{"formula": "Zr₂P₂O", "sg": "C2/m", "xc": "PBEsol", "remark": "without LO-TO splitting", "highest Γ-point phonon frequency [cm-1]": 600}
{"formula": "FrAu₂CuTe₂", "sg": "C2/m", "xc": "r2SCAN", "remark": "without LO-TO splitting", "highest Γ-point phonon frequency [cm-1]": 252}